Simulation summary

With rev-vdW-DF2, we obtain for AlCl adsorbed on Rh(111) precovered with 9.9 AlCl per nm² (1.01 nm² cell) (remark: the layer rearranges into a higher form than its reference, and a lower one may exist) a minimum bond length from adsorbed-species aluminum to surface rhodium of 2.40 Å and a length of the Al–Cl bond in the adsorbed state of 2.13 Å.